| Crystal | System | Theory | Remark | Result |
|---|---|---|---|---|
| amorphous Nb2O5 | reaction Nb-O + CH3OH → Nb-OCH3 + H-O of one molecule with one Nb-O bond, at one 3.39 Å bond picked for a low transition state, with the attacked Nb bonded to 5 O, and the leaving O to 2 Nb at angles of 113° and 134° to the bond | r2SCAN+rVV10 | a learned potential made the glass | theoretical gap of the cell at Γ (before the molecule comes) 3.23 eV; theoretical gap of the cell at Γ (with the molecule beside it, before it reacts) 3.12 eV |
| GeSe glass | reaction Ge-Ge + HF → Ge-F + H-Ge of one molecule with one Ge-Ge bond, one 2.62 Å target bond screened for a low TS, attacked Ge coordinated by 2 Se and 2 Ge, leaving Ge coordinated by 1 Se and 2 Ge at 81° and 101° to the bond | PBE0-D3(BJ) on r2SCAN+rVV10 geometries | a learned potential made the glass | theoretical gap of the cell at Γ (before the molecule comes) 1.92 eV; theoretical gap of the cell at Γ (with the molecule beside it, before it reacts) 1.87 eV; theoretical gap of the cell at Γ (at the transition state) 1.81 eV; theoretical gap of the cell at Γ (in the product) 1.54 eV |
| InGaZnO4 glass | reaction Ga-O + NH3 → Ga-NH2 + H-O of one molecule with one Ga-O bond, one scissile bond (2 Å, chosen for a low TS), attacked Ga center bound to 5 O, leaving-group O to 2 Ga and 2 In at 93°, 100° and 121° to the scissile bond | PBE0-D3(BJ) on r2SCAN+rVV10 geometries | a learned potential made the glass | theoretical gap of the cell at Γ (before the molecule comes) 3.34 eV; theoretical gap of the cell at Γ (with the molecule beside it, before it reacts) 3.42 eV |
| Hf2Si2O5N2 glass | reaction Hf-O + HCl → Hf-Cl + H-O of one molecule with one Hf-O bond, for a single 2.04 Å bond selected for its low transition-state energy, attacked Hf coordinated by 2 N and 3 O, leaving O by 3 Hf at 100° and 143° to that bond | PBE0-D3(BJ) on r2SCAN+rVV10 geometries | a learned potential made the glass | theoretical gap of the cell at Γ (before the molecule comes) 4.85 eV |
| Zn2SiO4 glass | reaction Si-O + H2 → Si-H + H-O of one molecule with one Si-O bond, at a representative 1.6 Å Si–O bond, with the attacked Si coordinated by 4 O, and the leaving O by 1 Si and 2 Zn at 96° and 149° to that bond | PBE0-D3(BJ) on r2SCAN+rVV10 geometries | a learned potential made the glass; reducing the cations instead may be far more favourable; the attacked bond doesn't fully break | theoretical gap of the cell at Γ (at the transition state) 4.25 eV; theoretical gap of the cell at Γ (in the product) 4.47 eV |
| SnO2 glass | reaction Sn-O + HBr → Sn-Br + H-O of one molecule with one Sn-O bond, one bond selected for low ETS, r = 2.04 Å, CN(attacked Sn) = 6 O, CN(leaving O) = 3 Sn, θ(Sn–O–Sn) = 100° and 121° relative to the bond | PBE0-D3(BJ) on r2SCAN+rVV10 geometries | a learned potential made the glass; the molecule splits at another bond first; the attacked bond doesn't fully break | theoretical gap of the cell at Γ (in the product) 2.40 eV |
| hydrogenated amorphous silicon, with 10% H (modelled as H12Si108) | reaction Si-H + HCl → Si-Cl + H2 of one molecule with one Si-H bond, at one 1.49 Å bond picked for a low transition state, with the attacked Si bonded to H at 1.49, Si at 2.40, Si at 2.44 and Si at 2.47 Å, and the leaving H to 1 Si | PBE0-D3(BJ) on r2SCAN+rVV10 geometries | a learned potential made the glass | theoretical gap of the cell at Γ (before the molecule comes) 2.33 eV; theoretical gap of the cell at Γ (with the molecule beside it, before it reacts) 2.33 eV; theoretical gap of the cell at Γ (in the product) 2.29 eV |